First-principles data

With PBEsol, we obtain for VAuGa2 (P4/mmm, no. 123) a C44 of -6.91 GPa, an unscreened plasma energy averaged over polarisation directions of 3.989 eV, a bare in-plane plasma frequency ωp,ab of 4.195 eV, an intraband plasma energy for polarisation parallel to the c axis of 3.541 eV, an orientation-averaged ρλ product of 16.34 10⁻¹⁶ Ω m² and a ρ0λ within the basal plane of 14.58 10⁻¹⁶ Ω m².
With GFN1-xTB (tight binding), we obtain for ordered In0.2Ga0.8As0.4P0.6 (R3m, no. 160) a C44 of 30.13 GPa, a νH of 0.283, a hardness (Vickers, empirical estimate) of 5.073 GPa, an isotropic aggregate VP of 4.956 km s⁻¹, a vt (polycrystal) of 2.725 km s⁻¹ and a Debye temperature ΘD from the average sound velocity of 316.3 K.
With MACE-MPA-0 (machine-learned potential), we obtain for CoIr5 (P4/mmm, no. 123) a C44 of 227.5 GPa, a νH of 0.265, an isotropic aggregate VP of 5.566 km s⁻¹, a vt (polycrystal) of 3.150 km s⁻¹ and a Debye temperature ΘD from the average sound velocity of 433.4 K.
Calculations on NdTeSe2O (P4/nmm, no. 129) with SevenNet-l3i5 (machine-learned potential) yield a C44 of 14.06 GPa, a νH of 0.337, an isotropic aggregate VP of 3.730 km s⁻¹, a vt (polycrystal) of 1.849 km s⁻¹ and a Debye temperature ΘD from the average sound velocity of 215.2 K.
Calculations on Mo4AlSnC2 (P-6m2, no. 187) with PET-OMAD-S (machine-learned potential) yield a C44 of 43.39 GPa, a νH of 0.357, an isotropic aggregate VP of 5.453 km s⁻¹, a vt (polycrystal) of 2.570 km s⁻¹ and a Debye temperature ΘD from the average sound velocity of 359.0 K.
With MACE-MPA-0 (machine-learned potential), we obtain for CaCuRuGe2 (I-4m2, no. 119) a C44 of 43.49 GPa, a νH of 0.315, an isotropic aggregate VP of 4.610 km s⁻¹, a vt (polycrystal) of 2.394 km s⁻¹ and a Debye temperature ΘD from the average sound velocity of 305.0 K.
With PET-OMat-S (machine-learned potential), we obtain for NaAlSnTe4 (I-4, no. 82) a C44 of 12.08 GPa, a maximum zone-centre phonon frequency ω_max of the modelled cell of 314.6 cm⁻¹, a νH of 0.283, an isotropic aggregate VP of 2.406 km s⁻¹, a vt (polycrystal) of 1.324 km s⁻¹ and a Debye temperature ΘD from the average sound velocity of 129.7 K.
Calculations on Al3PBi2 (P3m1, no. 156) with PBEsol yield a C44 of 20.01 GPa, a νH of 0.289, an isotropic aggregate VP of 4.042 km s⁻¹, a vt (polycrystal) of 2.203 km s⁻¹ and a Debye temperature ΘD from the average sound velocity of 241.7 K.